Computed values

Formula, Space group, Theory, Result
P2 S6 Tl2, No. 71, phonons at Γ and the response to a field (r2SCAN+rVV10), static dielectric constant used in AMSET 16.8; effective polar phonon energy 12 meV
zircon-type NbBO₄, -, DD-RSH-CAM with spin-orbit coupling, calculated VBM–CBM gap 5.04 eV